Computed values

Task: estimate the DFT-PBEsol result for tetragonal ordered Zr$_{0.5}$Ti$_{0.5}$N (P4/mmm) (external pressure of 6 GPa).
Answer: lowest zone-centre optic mode frequency (negative when imaginary) 231.2 cm⁻¹

Task: estimate the DFT-PBE result for MoAg (Cmmm) (+2% uniaxial strain along [001], other dimensions held).
Answer: N(E) within ~0.2 eV of E$_F$ 0.694 states/eV per atom and mean Fermi speed 5.490 10⁵ m/s

Q: What does DFT-PBEsol give for trigonal MoNiP$_2$ (P$\bar{3}$m1) ((0001) in-plane biaxial strain of +0.8%)?
A: The cell parameter a is 3.336 angstrom, the unit cell dimension c is 5.497 angstrom, the ρ is 6.788 g/cc, the average nearest-neighbour interatomic distance is 2.319 angstrom, the shortest Ni nearest-neighbour distance is 2.267 angstrom and the distance from Ni to its farthest first-shell neighbor is 2.267 angstrom.

Task: estimate the DFT (LDA) result for monoclinic AlAs$_2$In$_2$P (Cm).
Answer: shortest Al nearest-neighbour distance 2.344 angstrom and distance from Al to its farthest first-shell neighbor 2.457 angstrom